Computed values

According to r²SCAN ΔSCF, a fluorine-on-oxygen substitution (F_O) in bixbyite Sc2O3 (charge +1, atom: Sc with 5 O at 2.03 to 2.14 Å and 1 F at 2.25 Å, 2.3 Å from the defect) (remark: such values missed their lab check, which had only other elements) has a Sc 2p core-level shift relative to the same site in the perfect crystal of 0.47 eV, a Sc 2p binding energy minus its site-averaged value in the defect-free lattice of 0.44 eV, a Sc 2p BE shift due to initial-state effects, relative to the same lattice site in the pristine bulk of 0.44 eV and a final-state contribution to the Sc 2p core-level shift relative to the same site in the perfect crystal of 0.03 eV.